Simulation summary

* a-InGaO (In:Ga = 1:5), Ga atom (neighbours O at 1.80, 1.83 and 1.85 Å; nearest metal Ga at 2.89 Å; 2.4 Å from the defect) with the most spin in its sphere at an O vacancy holding one H (charge 0; as H on metal; the missing O was bonded to 3 Ga; nearest metals Ga at 1.8 Å, Ga at 1.8 Å, Ga at 2.4 Å, Ga at 3.4 Å and Ga at 3.5 Å): r2SCAN (remark: not checked against measurements; a learned potential made the glass; this method's Ga and In couplings were 30 to 70% too small in two measured radicals; the isotropic part lacks core polarization; this form is never the stable one in HSE06) isotropic ⁶⁹Ga hyperfine interaction A_iso 1089 MHz, gallium-69 principal hyperfine value of least magnitude 1024 MHz, ⁶⁹Ga hyperfine tensor eigenvalue of second-largest magnitude 1026 MHz, ⁶⁹Ga HFC tensor principal value of greatest magnitude 1218 MHz
* hydroxylated wurtzite ZnO(0001), with 5.6 bridging OH per nm², after adsorbing 5.5 HCl per nm², 1.08 nm² cell: r2SCAN+rVV10 (remark: a rebuilt layer, which a real surface needn't reach; the polar slab has an unscreened field) E_HOMO of the slab's top half (vs. vacuum level) -7.10 eV, lowest empty level of the top half of the slab, measured from vacuum -5.37 eV
* rutile TiO2 with 1 Ga for Ti and 1 V for Ti in 8 formula units, lowest arrangement found, stress-free, space group P1, the ideal rutile cell's axes a ≤ b: LDA (remark: not checked against measurements; undoped rutile TiO2 comes out much too soft; includes local shifts around the defects) site-averaged Ti polar displacement δa 0.024 Å, average b-axis polar displacement of titanium atoms 0.009 Å, average c-axis polar displacement of titanium atoms 0.029 Å
* non-polar orthorhombic HfO2 (space group Pbcn) doped with 6.25 cat.% Ce, clamped to the polar phase's (001) plane at -3% biaxial strain, in its own lowest orientation, one quasi-random Hf30Ce2O64 cell: r2SCAN (remark: not checked against measurements) shortest pseudocubic lattice parameter 4.906 Å, intermediate edge length of the pseudocubic cell 5.110 Å, long-axis lattice parameter of the pseudocubic cell 5.818 Å
* amorphous InGaZnO4 of low density (4.75 g/cm³), O atom (bonded to 1 In, 1 Ga and 2 Zn at 1.84 to 2.21 Å), defect-free, quenched sample 7: r2SCAN (remark: such values missed their lab check; a learned potential made the glass) oxygen-17 quadrupolar coupling C_Q -3.06 MHz, EFG tensor asymmetry 0.85
* gas-phase reaction Ni(dmamp)2 + H2O → Ni(OH)(dmamp) + Hdmamp, dmamp: 1-dimethylamino-2-methyl-2-propoxo: ωB97M-V//PBE0-D3(BJ) (remark: not checked against measurements; the saddle lies below the separated products; a ground state's spin is unsure; spin-contaminated; the products need a change of spin; the barrier from the reactants' complex may be much higher) one-step barrier height in enthalpy at 298 K with respect to the free reactants 31.9 kJ mol⁻¹, activation Gibbs energy ΔG‡ at 298 K and 1 bar for a single step, with separated reactants as the zero of energy 76 kJ mol⁻¹, activation Gibbs energy ΔG‡ at 500 K and 1 bar for a single step, with separated reactants as the zero of energy 107 kJ mol⁻¹, activation Gibbs energy ΔG‡ at 700 K and 1 bar for a single step, with separated reactants as the zero of energy 137 kJ mol⁻¹
* anatase TiO2 supercell of 16 formula units with 1 Ti replaced by Be and 1 O vacancy, lowest arrangement found, stress-free, space group P1, the ideal anatase cell's axes a ≤ b: r2SCAN+rVV10 (remark: not checked against measurements; includes local shifts around the defects) site-averaged Ti polar displacement δa 0.007 Å, average b-axis polar displacement of titanium atoms 0.040 Å, average c-axis polar displacement of titanium atoms 0.030 Å
* surface reaction CH3NH_ads → CH3_ads + NH_ads at the Al/Sc-terminated (111) surface of Al3Sc: harmonic transition-state theory on RPBE//rev-vdW-DF2 log10 k_fwd (s⁻¹) at 200 °C -0.5, log10 k_fwd (s⁻¹) at 300 °C 2.0, log10 k_fwd (s⁻¹) at 400 °C 3.7, log10 kb (s⁻¹ per site, unit coverages) at 300 °C -5.2
* free-standing (100) slab of polar orthorhombic (Pca21) HfO2 with 6 cation layers, polar axis c, at +3% biaxial strain, bare: r2SCAN on r2SCAN+rVV10 geometries (remark: not checked against measurements; it may have no barrier to the lower form; only metastable) surface energy per unit area (mean of both faces, relative to the equally strained crystal) 1.57 J/m2, energy above the unstrained bulk P21/c phase 572.0 meV per cation, absolute electrostatic potential energy difference between the vacuum regions on either side of the slab 0.00 eV
* amorphous In-Ga-Zn oxide (In:Ga:Zn = 10:1:1), In atom (bonded to 6 O at 2.05 to 2.43 Å), defect-free, quenched sample 4: HSE06 on r2SCAN geometries (remark: such values missed their lab check, which had only other elements; a learned potential made the glass) C_Q(¹¹⁵In) -355 MHz
* otherwise clean AlN(11-20), reaction NH3(g) + H* → NH2* + H2(g) (exchange with a surface group; the molecule's H atom bonds to the surface group's H atom, and the rest of the molecule stays on the surface) at a surface Al atom, 1.07 nm² cell: RPBE//r2SCAN+rVV10 (remark: not checked against measurements; a higher saddle may lie on the way; the barrier may be largely the molecule's release from another site) forward reaction barrier from the adsorbed state 1.59 eV, energy of the transition state above the separated reactants 0.08 eV, backward barrier from the adsorbed products 0.55 eV
* O-covered Ir(111) (0.25 ML, fcc sites, 2×2), O atom (bonded to H and C, and to Ir of the surface; donating an H bond to O) of intact adsorbed MeOH, coverage 0.98 per nm²: RPBE ΔSCF on r2SCAN+rVV10 geometries binding energy Eb of the oxygen 1s level with respect to the Fermi energy after calibration to one experimental line 533.05 eV
* bixbyite In2O3 in Ia-3, no. 206, Mo_{In} center, in its lowest form at each charge: DD-r2SCAN (remark: not checked against measurements) lowest eigenvalue of the elastic dipole tensor in charge state +3, with the Fermi level at the VBM (positive for lattice expansion) 0.1 eV, intermediate principal value of the elastic dipole tensor (positive = expansive) for charge state +3, Fermi level at the VBM 0.4 eV, elastic dipole tensor, max. principal value (q = +3, EF at VBM, > 0 for expansion) 2.3 eV
* electron-attachment-induced fragmentation of vapor-phase TiClI into TiCl⁻ and neutral I: PBE0-D3(BJ)//ωB97X-D3(BJ) (remark: not checked against measurements) thermochemical reaction threshold ΔE(0 K) 2.59 eV
* reaction Mo((CH3)3CN)2(N(CH3)2)2* → Mo((CH3)3CN)2(N(CH3)2)* + N(CH3)2* on Mo(110) precovered with 4.6 O per nm², 1.75 nm² cell: rev-vdW-DF2 (remark: this method missed its lab check on clean surfaces' barriers) activation energy from the adsorbed reactant 0.60 eV, apparent activation barrier, referenced to the gas-phase reactant -3.49 eV, ΔΔE_TS (covered − clean, each vs. gas phase) 0.48 eV
* SiHCl3 adsorbed on Rh(111): detailed balance with unit sticking on rev-vdW-DF2 (remark: this method missed its lab check on binding energies; some starts fell apart, so it may be short-lived) common logarithm of the desorption rate coefficient k_des in s⁻¹ at 200 °C 10.7, common logarithm of the desorption rate coefficient k_des in s⁻¹ at 300 °C 11.5, common logarithm of the desorption rate coefficient k_des in s⁻¹ at 400 °C 12.0